tetragonal strontium zirconate [#140], pressure: 3 GPa by HSE06 hybrid DFT -> electron effective mass 0.64 m₀
YLuGe2O7 [C2] by r2SCAN meta-GGA -> electron effective mass 0.43 m₀
InAl₃P₃Sb [#25], uniaxial strain ∥ [001]: +1% by GGA-PBEsol -> electron effective mass 0.30 m₀
BaTa₂As₂O₁₁ [#166], shear strain of +1.5% between the [11̄00] and [112̄0] directions by r2SCAN meta-GGA -> electron effective mass 0.68 m₀
C₂₂H₁₄N₂O₂S [#15], +1.6% biaxial (100) strain at constant perpendicular cell length by SCC-DFTB+LJ (tight binding) (remark: doubtful) -> electron effective mass 9.30 m₀
Pb₅GeO₈ [#2], +2% biaxial (001) strain at constant perpendicular cell length by rev-vdW-DF2 -> electron effective mass 1.61 m₀
Hg2Mg2S3Te [Cm] by TM -> electron effective mass 0.09 m₀
BaCuPSe₄ [#82] by PBEsol+D3(BJ) -> electron effective mass 1.15 m₀
aluminum niobate [#63] by TASK -> electron effective mass 2.32 m₀
AgAuZnSiS₄ [#82], +2% (001) biaxial strain by optB88-vdW -> electron effective mass 0.17 m₀
W2S3Se [Cm], +2.4% biaxial strain in the (100) plane by r²SCAN+rVV10 (remark: doubtful) -> electron effective mass 0.42 m₀
LaCuF4 [P4/mmm] by TASK -> electron effective mass 0.65 m₀
double perovskite barium zinc tungstate, keeping the Sr₂ZnWO₆ lattice by AM05 -> electron effective mass 1.41 m₀
Ga₂B₂P₃Sb [#160] by TASK -> electron effective mass 0.22 m₀
2H-CuAlO2 [P63/mmc], +1.5% biaxial strain in the (10-10) plane by SCAN+rVV10 -> electron effective mass 0.68 m₀
Y4Hf3Zr3O18 [Cm], at 2.5 GPa by HSE06 hybrid DFT (remark: doubtful) -> electron effective mass 0.89 m₀
NaLa2TaO6 [P21/c], +0.8% biaxial strain in the (100) plane by GGA-PBEsol (remark: doubtful) -> electron effective mass 2.36 m₀
boron nitride [#42], shear strain of +1.5% between the [100] and [010] directions by N12-SX -> electron effective mass 0.46 m₀
SrCaMo₂O₈ [#82] by SCAN -> electron effective mass 2.71 m₀
C₈H₆N₂O₂S₄ [#2], pressure: 1 GPa by HISS -> electron effective mass 0.94 m₀
C10H8N2S2 [P21/c], at 4.5 GPa by rVV10 (remark: doubtful) -> electron effective mass 1.06 m₀
MgAgAlSe₃ [#8], uniaxial strain ∥ [010]: -1% by HSE06 hybrid DFT -> electron effective mass 0.18 m₀
Y₂C₃N₆ [#12] by vdW-DF3-opt1 -> electron effective mass 0.79 m₀
C₄H₁₀N₄Te₂ [#2], pressure: 4 GPa by vdW-DF2 -> electron effective mass 2.58 m₀